DFT results

compound & space group & case & method & distance from Hf to its nearest atom (at the core, charge +1) [Å] & Löwdin charge of Hf (at the core, charge +1) [e] & Hirshfeld moment of Hf (at the core, charge +1) [μB] & distance of its best site from the core's centre (charge +1) [Å] & excess Voronoi volume of its best site in the clean core (charge +1) [%] \\
\hline
Si & Fd-3m & interstitial Hf at the 90° Shockley partial, Burgers vector 1/6⟨112⟩, line along ⟨110⟩, glide plane (111), core structure: glide set, with the single-period reconstruction, one defect per 15.4 Å of line & r²SCAN & 2.45 & 0.32 & 0.19 & 1.3 & 1.8 \\